cubic zinc-blende Ga0.75Sc0.25N with 4.17% of the cations substituted by La, fully relaxed Ga34Sc12La2N48 supercell, one special quasi-random structure
functional: r²SCAN+rVV10
remark: not checked against measurements
ΔE relative to wurtzite: 65.2 meV per formula unit